Computed values

Compound	Case	Functional	Remark	Shortest O-Ru contact [Å]	Bader charge of the O solute [e]	Voronoi atomic volume at the oxygen solute [Å³]
interstitial O at the (8 -9 1 5)/(4 -3 -1 -15) asymmetric grain boundary (86°) of hcp Ru	position 120 in the MLIP stability order of 143 sites (most stable = 1), coverage of 0.97 solute atoms per nm²	r2SCAN meta-GGA	the solute changed the boundary's structure	1.94	-0.99	10.4